Formula & System & Theory & Remark & Quadrupole coupling C_Q of ¹¹⁵In [MHz] \\
\hline
low-density amorphous structure of InGaZnO$_{4}$ at 4.75 grams per cubic centimetre & In atom (bonded to 5 O and 1 H; to 5 O without the defect; 2.06 Å from the defect) at interstitial H (charge -1; as H on metal; nearest metals In at 1.9 Å, In at 2.1 Å, In at 2.8 Å, In at 2.8 Å and Zn at 2.9 Å) & LAK on r2SCAN geometries & such values missed their lab check, which had only other elements; a learned potential made the glass; the structure isn't a minimum in HSE06; usually not the lowest form at this charge & 209 \\
amorphous In-Zn-O with In:Zn = 1:1 & In atom (bonded to 5 O; 2.51 Å from the defect) at an O vacancy holding one H (charge +1; as H on metal; the missing O was bonded to 3 In and 1 Zn; nearest metals In at 2.0 Å, In at 2.3 Å, In at 2.5 Å, Zn at 2.6 Å and Zn at 2.6 Å) & HSE06 on r2SCAN geometries & such values missed their lab check, which had only other elements; a learned potential made the glass & 207 \\
In$_{2}$O$_{3}$ (amorphous) & In atom (bonded to 5 O; 3.71 Å from the defect) at an O vacancy (charge +2; the missing O was bonded to 3 In; nearest metals In at 2.5 Å, In at 2.7 Å, In at 2.8 Å, In at 2.9 Å and In at 3.6 Å) & LAK on r2SCAN geometries & such values missed their lab check, which had only other elements; a learned potential made the glass & 226 \\
amorphous oxide with a metal composition of In:Ga:Zn = 2:1:1 & In atom (bonded to 5 O at 2.09 to 2.23 Å), undefected host, quenched structure no. 7 & LAK on r2SCAN geometries & such values missed their lab check, which had only other elements; a learned potential made the glass & 176 \\